Simulation summary

Within r2SCAN+rVV10, ordered Sb2Te0.5Se2.5 (R3m) is found to have a density of 5.96 g/cm³, an energy above competing phases of 16 meV/atom and a cohesive energy of 2.97 eV/atom.

Within DFT-r2SCAN, Co3AlO6 (R-3) is found to have a density of 5.88 g/cm³, an energy above competing phases of 25 meV/atom and a cohesive energy of 5.28 eV/atom.

Ti2ReSi (Ama2) was studied in DFT-PBEsol, where its density equals 9.04 g/cm³, its energy above competing phases equals 107 meV/atom and its states at Fermi level equals 1.12 per eV per atom.

RbBiO3 (Pm-3m) was studied in DFT-r2SCAN, where its density equals 7.43 g/cm³, its cohesive energy equals 3.49 eV/atom and its states at Fermi level equals 0.45 per eV per atom.

UMgAsN (P4/nmm) was studied in DFT-r2SCAN, where its density equals 7.84 g/cm³, its energy above competing phases equals 41 meV/atom and its cohesive energy equals 4.91 eV/atom.

Within DFT-PBEsol, Cs2InSnF6 (Fm-3m) is found to have a density of 5.07 g/cm³, an energy above competing phases of 125 meV/atom and a states at Fermi level of 0.30 per eV per atom.

Within r2SCAN+rVV10, NdOCl (P4/nmm) is found to have a density of 5.90 g/cm³ and an energy above competing phases of -205 meV/atom.

CrNiAs2 (P-3m1) was studied in DFT-r2SCAN, where its density equals 7.04 g/cm³, its energy above competing phases equals 57 meV/atom, its cohesive energy equals 3.76 eV/atom and its states at Fermi level equals 0.67 per eV per atom.

TlYO3 (P-3c1) was studied in DFT-r2SCAN, where its density equals 7.59 g/cm³, its energy above competing phases equals 18 meV/atom and its cohesive energy equals 5.23 eV/atom.

Y2VO4(AsO4) (I-4m2) was studied in DFT-r2SCAN, where its density equals 4.52 g/cm³, its energy above competing phases equals 0 meV/atom and its cohesive energy equals 6.14 eV/atom.

Within DFT-r2SCAN, rhombohedral KNbO3 (R3m) is found to have a density of 4.60 g/cm³, an energy above competing phases of -65 meV/atom and a cohesive energy of 5.92 eV/atom. In experiments on KNbO3 (orthorhombic, Amm2), the density is 4.617 g/cm³.

Nb4CoNi (P4/mcc) was studied in DFT-r2SCAN, where its density equals 8.73 g/cm³, its energy above competing phases equals -1 meV/atom, its cohesive energy equals 5.98 eV/atom and its states at Fermi level equals 1.03 per eV per atom.

Within DFT-r2SCAN, Zr2Nb2In (P4/nmm) is found to have a density of 7.71 g/cm³, a cohesive energy of 5.47 eV/atom and a states at Fermi level of 0.898 per eV per atom.

Within r2SCAN+rVV10, Os3Te2Se4 (Pbca) is found to have a density of 10.96 g/cm³, an energy above competing phases of 84 meV/atom and a cohesive energy of 4.78 eV/atom.

Within DFT-r2SCAN, WSi2 (Fddd) is found to have a density of 9.92 g/cm³, an energy above competing phases of 26 meV/atom, a cohesive energy of 6.05 eV/atom and a states at Fermi level of 0.04 per eV per atom. When WSi2 (C11b, I4/mmm) is measured, the density is 9870 kg/m³.

Bi2Ti2O7 (Ima2) was studied in DFT-r2SCAN, where its density equals 7.25 g/cm³, its energy above competing phases equals 18 meV/atom and its cohesive energy equals 5.49 eV/atom.

Within r2SCAN+rVV10, Cd2InAsS2 (Cmc2_1) is found to have a density of 5.08 g/cm³, an energy above competing phases of 18 meV/atom and a cohesive energy of 3.05 eV/atom.

Be2VN3 (Cc) was studied in DFT-r2SCAN, where its density equals 3.57 g/cm³ and its cohesive energy equals 5.52 eV/atom.

Within DFT-r2SCAN, Ti6PtPb (P-4m2) is found to have a density of 8.36 g/cm³, an energy above competing phases of 28 meV/atom, a cohesive energy of 4.99 eV/atom and a states at Fermi level of 0.68 per eV per atom.

NiAs-type MgS was studied in r2SCAN+rVV10, where its density equals 2.67 g/cm³, its energy above competing phases equals 32 meV/atom and its cohesive energy equals 4.11 eV/atom. In the lab, MgS (Fm-3m) shows a density of 2.68 g/cm³ (pycnometry) and a cohesive energy of 4.01 eV per atom (six-coordinate structure).

ordered Sn0.5Ge0.5Se (P2_1/c) was studied in r2SCAN+rVV10, where its density equals 5.69 g/cm³, its energy above competing phases equals 19 meV/atom and its cohesive energy equals 3.57 eV/atom.

Within r2SCAN+rVV10, KCa3GaAl2Ge3O14 (Cm) is found to have a density of 3.74 g/cm³ and a cohesive energy of 5.57 eV/atom.

Pt4Ge3Sb2Te3 (R3) was studied in r2SCAN+rVV10, where its density equals 10.64 g/cm³, its energy above competing phases equals 28 meV/atom and its cohesive energy equals 4.63 eV/atom.

Heusler Co2FeGa was studied in DFT-r2SCAN, where its density equals 8.86 g/cm³, its energy above competing phases equals -14 meV/atom, its cohesive energy equals 4.49 eV/atom and its states at Fermi level equals 0.34 per eV per atom.